First-principles data

| compound | space group | system | theory | remark | result |
|---|---|---|---|---|---|
| IrAl | Pm-3m | free-standing (100) nanofilm (thickness 0.75 nm), 5 atomic layers, both faces Al-terminated, 300 K, current along [011] | PBEsol on rescaled r2SCAN geometries | not checked against measurements | Sharvin conductance per unit width with EF shifted by -0.2 eV 4.74 G₀/nm; Sharvin conductance per unit width with EF shifted by -0.1 eV 4.94 G₀/nm; Sharvin conductance per unit width with EF shifted by +0.1 eV 5.93 G₀/nm; Sharvin conductance per unit width with EF shifted by +0.2 eV 7.57 G₀/nm |
| rock-salt MgO | - | In–vacancy pair moving on the Mg sublattice, path: the lowest for long-range travel, charge -1 | r2SCAN | a rival form or path lies close; not checked against measurements | migration barrier at a hydrostatic volumetric strain of -1.5% 2.369 eV; migration barrier at a hydrostatic volumetric strain of +1.5% 2.285 eV; diffusion barrier with -2% equibiaxial strain applied in the (001) plane (most favourable orientation) 2.304 eV; diffusion barrier with +2% equibiaxial strain applied in the (001) plane (most favourable orientation) 2.113 eV; activation energy for migration in the most favorable orientation, uniaxially stressed along [110] to -1% strain 2.283 eV; activation energy for migration in the most favorable orientation, uniaxially stressed along [110] to +1% strain 2.166 eV |
| L12 Al3Zr | Pm-3m | - | PBEsol | not checked against measurements | squared Drude plasma energy 45.2 eV² |
| a layer of atomic O on the Si-terminated C54-TiSi2(111) surface | - | axes a < b < c, 4.4 O atoms/nm² | rev-vdW-DF2 | this method missed its lab check on pure metals; the clean surface is partly reconstructed | mean adsorption energy per O atom (O taken from gaseous H2O minus H2, negative if exothermic) -1.32 eV |
| CH3CHCHC(ads) → CH3CCHC(ads) + H(ads) on Al-terminated θ-phase CuAl2(001) | - | - | r2SCAN+rVV10//rev-vdW-DF2 | the same calculation in rev-vdW-DF2 missed its lab check | activation energy (Ea) relative to the adsorbed reactant state 1.33 eV |
| amorphous Al2O3 with 7.2 OH per nm² | - | MoO2Cl2 adsorbed on a full inhibitor layer of 1,3-diisopropylimidazol-2-ylidene (bound by IiPr → IiPr*; 0.9 per nm²), 1.11 nm² cell | transition-state theory on ωB97M-V//r2SCAN+rVV10 | not checked against measurements; one patch of a glass that a learned potential made; the slab has a lower form; with estimated vibrations | activation energy for molecular desorption from the Arrhenius equation at 400 °C 1.72 eV; common logarithm of k_des in s⁻¹ for the molecularly adsorbed species leaving intact at 250 °C 0.8; common logarithm of k_des in s⁻¹ for the molecularly adsorbed species leaving intact at 400 °C 4.5; common logarithm of k_des in s⁻¹ for the molecularly adsorbed species leaving intact at 550 °C 6.9 |
| polar orthorhombic (Pca21) HfO2 with In on 6.25% of the cation sites and Ta on 6.25% of the cation sites | - | stress-free, one quasi-random Hf28In2Ta2O64 cell, single domain, axis 1 the long one and 3 along the polarization as counted from fluorite | r2SCAN | not checked against measurements | piezoelectric coefficient d33 -1.6 pm/V; piezoelectric coefficient d31 -5.0 pm/V; piezoelectric coefficient d32 -1.4 pm/V; piezoelectric coefficient d15 -3.7 pm/V; piezoelectric coefficient d24 6.6 pm/V; d33,f of a substrate-clamped film along the c axis -3.33 pm/V |
| reaction AlCpI* → AlI* + (Cp)* on Al/Co-terminated CoAl(110) | - | - | r2SCAN+rVV10//rev-vdW-DF2 | the same calculation in rev-vdW-DF2 missed its lab check; the energy of spin polarization is rev-vdW-DF2's; the program warned about an electronic state; the slab's lower magnetic state isn't used | activation energy (Ea) relative to the adsorbed reactant state 0.64 eV |
| amorphous phase of In-Ga-Zn-O with 1:3:6 cation stoichiometry | - | O atom (bonded to 1 In, 1 Ga and 2 Zn; 3.04 Å from the defect) at interstitial H (charge +1; as a hydroxyl; nearest metals Zn at 2.5 Å, Zn at 2.7 Å, In at 2.7 Å, Zn at 2.7 Å and Ga at 2.8 Å) | r2SCAN | such values missed their lab check; a learned potential made the glass; includes a lasting rearrangement of the glass; the sign means little, as η is near 1 | NQCC C_Q for ¹⁷O 2.61 MHz; electric field gradient asymmetry parameter 0.98 |
| the gas-phase dissociation TiF4(NCMe) → TiF3(NCMe) + F | - | NCMe: acetonitrile | ωB97M-V//ωB97X-D3(BJ) | not checked against measurements | bond dissociation energy (BDE) at 0 K 5.24 eV |
| single Ti adatom on the Co(0001) surface | - | - | r2SCAN+rVV10 | this method missed its lab check on metal adatoms | Eb of the adatom relative to the free atom (negative = bound) -4.983 eV |
| monoclinic HfO2 | P21/c | Si on Hf's site next to interstitial N, charge +2, C1 symmetry, local vibrational mode: the 4th highest of 4, mainly a stretch of O-Si | r2SCAN | its lab check passed, but had no case like this; may lie within the host's longitudinal optical band | mode frequency (harmonic) 829 1/cm |
| bare bixbyite In2O3(111) surface | - | reaction In* + BF3(g) → [1 B in In's place]* + InF3(g) at a top In atom (originally bonded to 5 O), 1.78 nm² cell | rev-vdW-DF2//r2SCAN+rVV10 | not checked against measurements | reaction energy of the conversion 3.42 eV |
| Mo(C2H5)I3* dissociation into MoI3* and C2H5* on Mo(110) | - | - | r2SCAN+rVV10//rev-vdW-DF2 | this method puts whole depositions too far uphill; a bond is so stretched that an adsorbate may be little more than its pieces | reaction energy with each species adsorbed separately -0.51 eV |
| gas-phase reaction Al(CH3O)I2 → AlHI2 + HCHO | - | - | rev-vdW-DF2//PBE0-D3(BJ) | not checked against measurements | ΔHr(T = 298 K) 203.5 kJ mol⁻¹ |
| Ga2O3 in the amorphous state | - | O atom (bonded to 3 Ga at 1.83 to 1.95 Å) (the lower in coupling of 2 such), defect-free, quenched sample 1 | r2SCAN | such values missed their lab check; a learned potential made the glass | NQCC C_Q for ¹⁷O -4.71 MHz; electric field gradient asymmetry parameter 0.87 |
| gaseous Si(SiCl3)Cl⁻ | - | doublet, anion of: chloro(trichlorosilyl)silicon | ωB97X-D3(BJ) | - | r(Si-Si) 2.318 Å; distance from central Si to ligand Cl 2.192 Å; Cl-Si-Si angle (at the central atom) 91 degrees |
| C | Fd-3m | substitutional Nb | DD-RSH-CAM | not converged with the cell's size; less sure for a partly filled d or f shell | acceptor ionization energy (-/0) 3.78 eV; Ec − ε(-/0) 1.78 eV |
| reaction W(C6H6)2* → W(cyclo[CCHCHCHCHCH])(C6H6)* + H* on Si-terminated tetragonal WSi2(112) | - | - | rev-vdW-DF2 | this method missed its lab check; the barrier may be too low, as DFT didn't follow the whole path; the barrier may be far too high, as the path may not begin at the reactant's lowest pose; no saddle, as the path falls straight to the products | barrier along the proposed path, relative to the adsorbed reactant 0.44 eV; maximum energy along the proposed reaction path, relative to the gas-phase reactant -0.84 eV |
| amorphous In-Ga-Zn oxide (In:Ga:Zn = 1:1:4) | - | O atom (bonded to 1 In and 3 Zn at 1.94 to 2.22 Å), defect-free, quenched sample 1 | LAK on r2SCAN geometries | such values missed their lab check; a learned potential made the glass | NQCC C_Q for ¹⁷O 1.83 MHz |
| CoSi2 | Fm-3m | Ti diffusion via vacancies, on Co's site, paired with a vacancy of Co, rich limits set by the pure elements or spontaneous vacancies, ignoring other compounds | r2SCAN | this method missed its lab check; an upper bound; diffusion in real samples may be far faster | Q with thermal equilibrium vacancies (Co-rich limit) 3.27 eV; Q with thermal equilibrium vacancies (Si-rich limit) 2.04 eV |
| aqueous cleavage of the Si-O bond of SiH-O at a corner of the cage Si4O6, whose other corners bear H (a cluster model of hydrogen silsesquioxane) by water | - | 3 further explicit waters, in pure water, associative path | PBE0-D3(BJ)/SMD//B3LYP-D4 | this method missed its lab check | Gibbs free energy of activation ΔG‡ at 25 °C for the greatest climb from the reactants or any previously reached minimum 46.6 kJ mol⁻¹; base-10 logarithm of the per-bond Eyring rate (s⁻¹) in neat water at 25 °C 4.6 |
| β-Si3N4(0001) with surface densities of 6.0 nm⁻² for NH2 and 6.0 nm⁻² for NH | - | band of the antisymmetric Si-N stretch of NH bonded to two Si (one mode per cell) at the reacting site before the step N-H* + Hf(NEtMe)4 → N-Hf(NEtMe)3* + HNEtMe, 1.5 nm² cell | r2SCAN+rVV10 | less sure, as it couples to atoms that were held | weight of the assigned motion in the band 62 % |
| H/4H-SiC(0001) (1 ML, atop Si) | - | O atom (in H3O4Ru; bonded to H and Ru, and to Si of the surface; O-Ru 2.25 Å, O-surface Si 1.70 Å) of reacted RuO4 (split into ORu (on C and Si) and 3 × OH (with H from the slab, on Si)), coverage 1.02 per nm² | r2SCAN on r2SCAN+rVV10 geometries | other products may be lower | ground-state QTAIM charge of O -1.41 e; O Bader charge (core-hole state, incl. hole charge) -1.04 e; core-hole-induced increase in the adsorbate's Bader electron count (overestimates CT) 0.22 |